Calculated properties

Crystal	Case	Theory	Remark	Initial-state Ga 1s binding energy relative to the average for gallium in the defect-free film [eV]	ΔEB(Ga 1s, initial state) with respect to the same site in the defect-free cell [eV]
a-InGaZnO4	Ga atom (bonded to 4 O; 2.23 Å from the defect) at interstitial H (charge -1; as H on metal; nearest metals Zn at 1.7 Å, Zn at 1.7 Å, Ga at 2.2 Å, In at 2.8 Å and In at 3.0 Å)	r2SCAN meta-GGA	not checked against measurements; a learned potential made the glass; usually not the lowest form at this charge; without the cell's charged background, about 0.2 eV higher per unit of positive charge; with the core hole its sign may differ	-0.48	-0.12